At the HISS level, H interstitial in amorphous InGaZnO4 (cooling rate 270 K/ps) (independent structural model 3 with 168 atoms) (remark: a learned potential made the glass; the activation energy is too high, to judge by measurements) shows an Em (long-range, from the deepest site), q = +1 of 1.74 eV.